Simulation summary

Crystal  Symmetry  Case  Method  Remark  Result
monoclinic ZrO₂  P2₁/c  H–C defect pair (Hᵢ–C_{O}), charge +3, at a 3-fold site of O, C1 symmetry, local vibrational mode: the highest of 5, mainly a stretch of C-H  DFT (r2SCAN)  -  harmonic wavenumber 3104 cm-1; harmonic wavenumber (D in place of the defect's H) 2275 cm-1; harmonic wavenumber (¹³C in place of ¹²C at the defect's C) 3095 cm-1
two-atom system of uncharged H and Fe in free space  -  lowest electronic state found, positive if the Fe end is positive  scalar-relativistic r²SCAN  -  dipole moment (0.05 Å apart) 0.34 D; dipole moment (0.07 Å apart) 0.43 D; dipole moment (0.1 Å apart) 0.42 D; dipole moment (0.125 Å apart) 0.22 D; dipole moment (0.15 Å apart) 0.20 D; dipole moment (0.2 Å apart) 0.21 D
hydroxylated α-cristobalite SiO₂(101) (single silanols, 4.9 OH/nm²)  -  Al atom (in C2H6AlO3; bonded to 2 C, and to 2 O of the surface) of the adsorbed product of the step O-AlMe2* + O3 → O-AlMe(CH2-OOOH)* (earlier: AlMe3 monomer binds at O-H and loses Me as CH4), coverage 0.61 per nm²  r²SCAN ΔSCF on r²SCAN+rVV10 geometries  its lab check passed, but had no case like this; its calibration, in a metal, may not carry over; the product may have lower forms  core-level Al 2p3/2 binding energy (from the vacuum level of the adsorbate-free surface, calibrated to one measured line) 79.47 eV
NH₂ adsorbed on Si₀.₅Ge₀.₅(100) terminated by OH at every dimer Si and H at every dimer Ge, on alternating sides of the row  -  coverage 0.82 per nm², intact  r²SCAN+rVV10  one random arrangement of the alloy; at best metastable, as a reacted form is lower in r2SCAN+rVV10; a bond of the surface opens  shortest bond from adsorbate N to surface Si 1.72 Å; largest change in N-H bond length on adsorption -0.015 Å
amorphous In-Ga-O with In:Ga = 1:1  -  Ga atom (neighbours O at 1.88, 1.91, 1.91, 1.93 and 1.94 Å; nearest metal Ga at 2.92 Å), defect-free, quenched sample 3  DFT (r2SCAN)  not checked against measurements; a learned potential made the glass  initial-state Ga 1s binding-energy shift (relative to its element's mean in the defect-free film) -0.04 eV
In-Ga-Zn oxide (amorphous, 2:1:2 metal atomic ratio)  -  O atom (bonded to 1 Ga and 3 Zn; 2.84 Å from the defect) at an O vacancy (charge 0; the missing O was bonded to 1 In, 1 Ga and 2 Zn; nearest metals Zn at 1.6 Å, Ga at 1.8 Å, Zn at 1.8 Å, In at 2.9 Å and Zn at 3.4 Å)  DFT (r2SCAN)  not checked against measurements; a learned potential made the glass; with the core hole its sign may differ  initial-state O 1s binding-energy shift (relative to its element's mean in the defect-free film) -0.53 eV; initial-state O 1s binding-energy shift (relative to the same atom without the defect) -0.09 eV
amorphous In-Zn-O with In:Zn = 2:1  -  H on metal at an O vacancy holding two H (charge 0)  LAK on r²SCAN geometries  such values missed their lab check, which had only other elements; a learned potential made the glass; some sites aren't minima in HSE06  size of the quadrupole coupling C_Q of ²H (mean over 4 sites) 0.059 MHz; size of the quadrupole coupling C_Q of ²H (lowest of 4 sites) 0.048 MHz; size of the quadrupole coupling C_Q of ²H (highest of 4 sites) 0.078 MHz; scatter (1σ) of the size of the quadrupole coupling C_Q of ²H (over 4 sites) 0.014 MHz
substitutional hydrogen on an oxygen site, H_O, in amorphous indium gallium zinc oxide (In:Ga:Zn = 2:1:3)  -  charge 0, with H bonded to Zn at 1.65 Å, Ga at 1.77 Å, and 2.52 Å from the nearest O  DFT (r2SCAN)  a learned potential made the glass  Bader charge of H -0.46 e
gaseous Y(tBu)Cl2  -  name: (tert-butyl)dichloroyttrium  ωB97M-V//ωB97X-D3(BJ)  not checked against measurements  vertical ionization energy 8.06 eV; adiabatic ionization energy 7.28 eV; vertical electron affinity 0.62 eV; adiabatic electron affinity 1.01 eV; anion vertical detachment energy 1.16 eV
beta-Si₃N₄  -  vacancy–Mg defect pair (v_{N}–Mg_{Si}), in its lowest form at each charge  DD-r²SCAN  not checked against measurements  transition level above valence band (-1/-2) 4.95 eV; pressure coefficient of the transition level's height above the valence band (-1/-2) 25 meV/GPa; pressure coefficient of the transition level's depth below the conduction band (-1/-2) -11 meV/GPa
Ru₂Si  Pnma  oxygen displaced off-center from the ruthenium lattice site, the 4c Ru site whose nearest neighbor is Si at 2.44 Å  DFT (r2SCAN)  another form has nearly the same energy  relaxation volume (192-site supercell) 1.2 Å³; distance from the defect atom to the nearest Si atom 1.70 Å; displacement of the O defect atom from the center of its site 1.20 Å; Bader charge of the O defect atom -1.30 e
Sc₂Ir  Fd-3m  r2SCAN structure  r²SCAN+SOC + Boltzmann transport with a constant mean free path  the same calculation in r2SCAN missed its lab check  apparent carrier density from the size of the mean Hall coefficient at 295 K 1.29 ×10²² cm⁻³; Hall mobility at 295 K per nm of mean free path 1.28 cm²/(V s)
cubic GaP  -  substitutional Hf on the Ga site (Hf_{Ga}), in the growth that favours it most, with chemical potentials relative to the elements of -1.82 eV for Hf and 0 eV for Ga  r²SCAN with HSE06 band edges  the defect may not keep this charge in a larger cell; not checked against measurements  formation energy with Fermi level at valence band top (charge -2) 7.77 eV
bare Mo(110) versus methylated amorphous SiO2 (a model of SiOCH), with 2.8 Si-CH3 and 1.4 OH per nm²  -  initial uptake of bis(ethylcyclopentadienyl)ruthenium with no inhibitor, precursor at 10 Pa  transition-state theory on rev-vdW-DF2//r²SCAN+rVV10 (no better than guessing on published processes)  this method missed its lab check on sticking probabilities; first steps on ideal surfaces, not a film's selectivity; one patch of a glass that a learned potential made; the slab may have a lower form; this approach missed its lab check on selectivity; uptake on Mo(110) may be too high; uptake on SiOCH may be too high  log10 of the uptake rate on Mo(110) over that on SiOCH (250 °C) 17.8; log10 of the uptake rate on Mo(110) over that on SiOCH (350 °C) 15.0
process HF + Si(OH)₂(OSiH₃)(CH₂CH₂CF₃) → SiH₃(OH) + SiF(OH)₂(CH₂CH₂CF₃) in the aqueous phase  -  undissociated molecules at 1 mol/L in pure water, no explicit solvent  DLPNO-CCSD(T)/CBS//B3LYP-D4 plus ωB97M-V/SMD solvation  checked against only a few measurements; the continuum hydrates HF too weakly  Gibbs energy of reaction at 25 °C -28.4 kJ/mol
two-atom system of uncharged Cu and Cs in free space  -  lowest electronic state found, positive if the Cs end is positive  scalar-relativistic r²SCAN  -  dipole moment (0.8 Å apart) 1.09 D; dipole moment (0.9 Å apart) 2.02 D; dipole moment (1 Å apart) 3.49 D; dipole moment (1.1 Å apart) 4.61 D; dipole moment (1.2 Å apart) 5.33 D; dipole moment (1.3 Å apart) 5.78 D
cyclo[CH(SiCl₃)CHCHCHCH] adsorbate on the Si-terminated (111) surface of CoSi₂  -  -  detailed balance with unit sticking on optB88-vdW//rev-vdW-DF2  the same calculation in rev-vdW-DF2 missed its lab check on binding energies  log10 of the desorption rate constant in s⁻¹ (200 °C) 9.4; log10 of the desorption rate constant in s⁻¹ (300 °C) 10.8; log10 of the desorption rate constant in s⁻¹ (400 °C) 11.8
Si-terminated HfSi(210) slab with CNH₂ adsorbed (bulk axes b < c < a)  -  -  optB88-vdW//rev-vdW-DF2  the same calculation in rev-vdW-DF2 missed its lab check  formation energy (against CH4(g), NH3(g) and H2(g)) 1.17 eV
loss of one H atom from adsorbed SiH₂Cl₂ to the W(110) surface, leaving SiHCl₂* and H*  -  -  RPBE//rev-vdW-DF2  it probably has a faster way to split  activation barrier from the adsorbed reactant 0.05 eV; energy of the transition state relative to the gas-phase reactant -1.78 eV
breaking of the silicon-silicon bond in Si(OH)F₂-SiH₃ (a molecular model of silicon) by liquid water  -  3 further explicit waters, in pure water, associative path  ωB97M-V/C-PCM//B3LYP-D4  this method missed its lab check  Gibbs energy barrier at 25 °C (largest rise from the reactants or any minimum reached first) 104.7 kJ/mol; log10 of the Eyring rate per bond in s⁻¹ (25 °C, in pure water) -5.5
Cu_4 on hydroxylated α-Al₂O₃(0001) (15.3 bridging OH nm⁻²)  -  unreacted with the surface  HSE06+D3(BJ)//r²SCAN+rVV10  the same calculation in r2SCAN+rVV10 missed its lab check; the flat form isn't level  energy of the heaped or upright form less the flat-lying form -0.83 eV
the gas-phase ion-pair formation e⁻ + SiF4(NH3) → SiF3(NH3)⁺ + F⁻ + e⁻  -  -  PBE0-D3(BJ)//ωB97X-D3(BJ)  not checked against measurements  thermochemical threshold energy at 0 K 8.97 eV
gaseous GaH(OtBu)⁺  -  singlet, cation of: (tert-butoxo)hydridogallium  ωB97X-D3(BJ)  -  Ga-H distance (center to ligand) 1.513 Å; Ga-O distance 1.706 Å; H-Ga-O angle 171 degrees
clean NiSi(010) (Pnma setting, b the shortest axis)  -  reaction HfCl4 → HfCl3* + Cl* (with further changes of bonds), 1.13 nm² cell  optB88-vdW//r²SCAN+rVV10  r2SCAN+rVV10 missed its lab check on barriers; the slab has a lower form  transition-state energy (relative to the separated reactants) -1.26 eV
monoclinic HfO2  P21/c  Cr on Hf's site, charge -1, spin 3/2, about C1 symmetry, nucleus: O with 1 Cr at 1.92 Å and 2 Hf at 2.02 to 2.11 Å, 1.92 Å from the atom with the most spin  DD-PBE0 on HSE06 geometries  -  isotropic ¹⁷O hyperfine coupling a 3.42 MHz; axial ¹⁷O hyperfine coupling b (A∥ = a + 2b) 1.82 MHz; quadrupole coupling eQVzz/h of ¹⁷O -2.15 MHz; net spin on the atom (in its Voronoi cell) 0.026 electrons
two-atom system of uncharged Ne and As in free space  -  lowest electronic state found, head-on collision, by centre-of-mass energy  scalar-relativistic LDA  not checked against measurements  distance of closest approach (at 1000 eV) 0.4341 Å; distance of closest approach (at 3000 eV) 0.285 Å
gaseous GeMe2I  -  name: iododimethylgermanium  B2GP-PLYP-D3(BJ)//ωB97X-D3(BJ)  not checked against measurements  vertical ionization energy 7.63 eV; adiabatic ionization energy 6.72 eV; adiabatic electron affinity 2.17 eV
rutile TiO2 with 1 Mg for Ti and 1 O vacancy in 8 formula units  -  lowest arrangement found, (001) film at +2% biaxial strain, space group Cm  r²SCAN+rVV10  not checked against measurements  share of O in the valence band edge 0.96; share of Ti in the conduction band edge 0.94; share of O in the conduction band edge 0.06
NiB  Cmcm  averaged over orientations, single crystal with fully diffuse surfaces  RPBE + a Boltzmann size-effect model  not checked against measurements; its bulk resistivity comes from a calculation that missed its lab check  thin-film resistivity at 295 K (5 nm thick) 22.6 μΩ cm; thin-film resistivity at 295 K (10 nm thick) 17.0 μΩ cm; thin-film resistivity at 295 K (20 nm thick) 14.0 μΩ cm; thin-film resistivity at 295 K (50 nm thick) 12.2 μΩ cm
gaseous GeH(OMe)3  -  name: trimethoxygermane  r²SCAN-D4//ωB97X-D3(BJ)  not checked against measurements; the ion is at best metastable  adiabatic electron affinity -0.05 eV; anion vertical detachment energy 1.84 eV
the gas-phase reaction Cu(dmap) → Cu + dmap  -  dmap: 1-dimethylamino-2-propoxo  PBE0-D3(BJ)  -  Cu-O distance to the leaving ligand in the reactant 1.862 Å; Cu-N distance to the leaving ligand in the reactant 2.059 Å; total Wiberg-Mayer bond order to the leaving ligand 0.68; Bader charge on the leaving ligand in the reactant -0.57 e; electronic dissociation energy to unrelaxed fragments 310 kJ/mol
In-Ga-Zn oxide (amorphous, 5:1:6 metal atomic ratio)  -  Zn atom (bonded to 6 O; to 5 O without the defect; 4.00 Å from the defect) at an O vacancy (charge +2; the missing O was bonded to 2 In and 2 Zn; nearest metals Zn at 1.9 Å, In at 2.2 Å, In at 2.3 Å, Zn at 2.6 Å and Ga at 3.2 Å)  DFT (r2SCAN)  such values missed their lab check; a learned potential made the glass  quadrupole coupling C_Q of ⁶⁷Zn -22.4 MHz; field-gradient asymmetry η 0.46